Bi2Te3 (bismuth telluride) [Fdd2]; PBEsol; ρ: 7.770 g cm⁻³; mean distance to the closest neighbouring atom: 3.041 Å; unit-cell parameter a: 13.41 Å; b-axis length: 14.04 Å; lattice parameter c: 7.272 Å; mean Bi-site bond distance (CN = 6): 3.161 Å [observed: Bi2Te3 (tellurobismuthite, Bi2Te2S type, R-3m): density = 7.862 g/cm³ (298 K, X-ray diffraction)]
CdCr2GeO6 [R3]; WC; total magnetic moment per atom: 0.60 μ_B/atom
ZrPdPtTl [F-43m]; r2SCAN; ΔEf: -0.61 eV/atom
Lu2Co3NiSi4 [Ibam], Ibam order with 25% unlike pairs; HISS; calculated electronic band gap: 0.00 eV
W2SnS6 [P3m1], ε_biax = -2% in the (0001) plane; r2SCAN+D3(BJ) (remark: doubtful: the gap is so narrow that the bands may be crossed or inverted); calculated electronic band gap: 0.04 eV
Ba3FeSn2O9 [P-3m1]; PBEsol+SOC; total magnetic moment per atom: 0.27 μ_B/atom
Ag5Ni3 [P2/m]; r2SCAN; bulk modulus B0: 132 GPa
LaRuAl [C2/m]; PBEsol; mean atomic volume: 21.3 Å³ per atom
YTaO4 (yttrium tantalate) [Cmc2_1], uniaxially strained by -1.5% along [001]; SCAN; calculated electronic band gap: 4.02 eV [observed: unstrained YTaO4 (phase not stated): optical gap = 5.0 eV (luminescence excitation spectrum)]
Rb2KAs [P6_3/mmc], ε_biax = +1% in the (0001) plane; PBEsol; mean atomic volume: 40.3 Å³ per atom
Hf2Zr2RuRh3 [Pm], ordered Amm2 structure with 40% unlike-atom pairs; HSE06; density of electronic states g(E) within roughly 0.4 eV on either side of the Fermi level: 0.331 states/eV per atom
LaO2 [C2/m]; PBEsol; ΘD (elastic): 397.6 K